Computed values

Formula  System  Functional  Remark  Result
a-InGaZnO₄ model prepared by cooling at 270 K/ps  random atom, defect-free  r2SCAN ΔSCF  not checked against measurements; a learned potential made the glass  average O 1s BE shift for the 8 sites with 2 In and 1 Ga nearest neighbors (vs. the O mean in the defect-free film) -0.07 eV; mean shift in O 1s core-electron binding energy (ΔCEBE) across the 3 sites whose first coordination shell is 2 In, 1 Ga and 1 Zn, measured from the O average in the defect-free film 0.21 eV; average O 1s BE shift for the 3 sites with 2 In and 2 Zn nearest neighbors (vs. the O mean in the defect-free film) 0.28 eV; average O 1s BE shift for the 5 sites with 3 In and 1 Zn nearest neighbors (vs. the O mean in the defect-free film) -0.09 eV; average O 1s BE shift for the 5 sites with 1 In and 2 Ga nearest neighbors (vs. the O mean in the defect-free film) 0.42 eV; mean shift in O 1s core-electron binding energy (ΔCEBE) across the 6 sites whose first coordination shell is 1 In, 1 Ga and 1 Zn, measured from the O average in the defect-free film -0.04 eV
amorphous ternary oxide containing indium and gallium in a mole ratio of 1 to 1  O atom (neighbours Ga at 1.86 Å (which has 5 O), Ga at 1.88 Å (6 O), In at 2.07 Å (4 O); 3.52 Å from the defect) at an O vacancy (charge 0; the missing O was bonded to 1 In and 3 Ga; nearest metals In at 1.5 Å, Ga at 1.6 Å, Ga at 2.7 Å, Ga at 2.7 Å and Ga at 3.1 Å)  HSE06 ΔSCF on r2SCAN geometries  not checked against measurements; a learned potential made the glass; includes a lasting rearrangement of the glass  O 1s chemical shift in binding energy, referenced to the average of all O sites in the defect-free film -0.26 eV
SiO₂/Si(110) stack  O atom (bonded to 2 Si at 1.61 Å with an angle of 142°; 4.1 Å from the defect's centre; 3.6 Å into the amorphous SiO2 from the interface) at a Si dangling bond (backed by three O) (charge 0; spin moment 1 μB; 4.3 Å into the amorphous SiO2 from the interface) in a stack  HSE06 ΔSCF  atoms' shifts narrowly missed their lab check; one small model of the interface; the mean of any spin-split line  O 1s CLS vs. the same atom with the defect absent 0.00 eV
amorphous ternary oxide containing indium and zinc in a mole ratio of 1 to 1  O atom (neighbours Zn at 1.94 Å (which has 4 O), In at 2.08 Å (6 O), In at 2.17 Å (6 O), In at 2.18 Å (5 O); 2.93 Å from the defect) at an O vacancy holding two H (charge 0; as two H on metals; the missing O was bonded to 4 In; nearest metals In at 2.1 Å, In at 2.1 Å, In at 2.3 Å, In at 2.5 Å and In at 3.5 Å)  r2SCAN ΔSCF  not checked against measurements; a learned potential made the glass; includes a lasting rearrangement of the glass  O 1s chemical shift in binding energy, referenced to the average of all O sites in the defect-free film 0.42 eV
a-InGaZnO (In:Ga:Zn = 1:3:2)  O atom (neighbours Ga at 1.81 Å (which has 3 O), Ga at 1.90 Å (4 O), Zn at 2.09 Å (4 O); 2.7 Å from the defect) at an O vacancy (charge +2; the missing O was bonded to 2 Ga and 1 Zn; nearest metals Ga at 2.3 Å, Zn at 2.7 Å, Ga at 3.2 Å, Ga at 3.4 Å and Zn at 3.5 Å)  r2SCAN ΔSCF  not checked against measurements; a learned potential made the glass; without the cell's charged background, about 0.2 eV higher per unit of positive charge  O 1s chemical shift in binding energy, referenced to the average of all O sites in the defect-free film 0.53 eV
a-Al₂O₃/a-InGaZn₄O₇ stack  O atom (bonded to 3 Al at 1.76 to 1.84 Å; 2.2 Å from the defect's centre; 3.6 Å into the amorphous Al2O3 from the interface) at an O vacancy (charge 0; 5.1 Å into the amorphous Al2O3 from the interface) in a stack  HSE06 ΔSCF  atoms' shifts narrowly missed their lab check; one small model of the interface; includes this model's interface dipole  core-level shift (CLS) of O 1s from its mean binding energy inside the pristine (defect-free) amorphous InGaZn₄O₇ 0.70 eV
Si(100)-2×1 surface saturated with H–Si–Si–OH dimers, all oriented the same way within a row  O atom (in CO; bonded to C) of reacted CO (inserted into a surface Si-Si bond), 0.85 nm⁻² coverage  HSE06 ΔSCF on r2SCAN+rVV10 geometries  not checked against measurements; other products may be lower; less sure, as electrons probably drifted into a level that the hole pulls down  O 1s binding energy shift relative to O bonded to C in gas-phase CO -7.19 eV
hydroxylated monoclinic HfO₂(1̄11) surface (2.3 terminal OH/nm², 2.3 bridging OH/nm²)  O atom (bonded to H and S; donating an H bond to O) of intact adsorbed MeSO3H, 0.76 nm⁻² coverage  PBEsol ΔSCF on r2SCAN+rVV10 geometries  not checked against measurements; at best metastable, as a reacted form is lower  core-level O 1s binding-energy shift (relative to O bonded to H and S in gaseous MeSO3H) -0.56 eV
amorphous SiO2 with 4.1 OH per nm²  O atom (in a molecule with no bond to the surface; bonded to C; one of 3 alike) of intact adsorbed tricarbonyl(1,3-cyclohexadiene)ruthenium, coverage 0.69 per nm²  PBEsol ΔSCF on r2SCAN+rVV10 geometries  not checked against measurements; one small patch, and a learned potential made the glass; the surface is metastable, as it has a lower form  core-level O 1s binding-energy shift (relative to O bonded to C in gaseous Ru(chd)(CO)3) -0.51 eV
amorphous HfO2 on amorphous Al2O3  O atom (bonded to 1 Al at 1.75 Å and 2 Hf at 2.01 to 2.56 Å; 3.1 Å from the defect's centre; 1.3 Å into the amorphous Al2O3 from the interface) at an O vacancy (charge 0; 0.5 Å into the amorphous Al2O3 from the interface) in a stack  PBEsol ΔSCF on HSE06 geometries  atoms' shifts narrowly missed their lab check; one small model of the interface  O 1s CLS vs. the same atom with the defect absent -0.22 eV; initial-state O 1s binding energy shift relative to the same atom in the defect-free structure -0.16 eV; O 1s ΔBE, final-state part (with defect minus without, same atom) -0.06 eV
amorphous ternary oxide containing indium and gallium in a mole ratio of 3 to 1  O atom (of a hydroxyl; neighbours In at 2.12 Å (which has 5 O), In at 2.28 Å (6 O), In at 2.30 Å (6 O); H at 0.987 Å; 0.99 Å from the defect) at interstitial H (charge +1; as a hydroxyl; nearest metals In at 2.4 Å, Ga at 2.7 Å, In at 2.7 Å, In at 2.8 Å and In at 2.9 Å)  r2SCAN ΔSCF  a learned potential made the glass; without the cell's charged background, about 0.2 eV higher per unit of positive charge  O 1s chemical shift in binding energy, referenced to the average of all O sites in the defect-free film 1.64 eV
amorphous HfO2 on amorphous SiO2  O atom (bonded to 2 Si at 1.63 to 1.64 Å with an angle of 132°; 6.9 Å from the defect's centre; 6.0 Å into the amorphous SiO2 from the interface) at interstitial H (charge -1; 3.0 Å into the amorphous SiO2 from the interface) in a stack  HSE06 ΔSCF  atoms' shifts narrowly missed their lab check; one small model of the interface; includes a wider rearrangement of the stack; includes this model's interface dipole  core-level shift (CLS) of O 1s from its mean binding energy inside the pristine (defect-free) amorphous HfO₂ 1.62 eV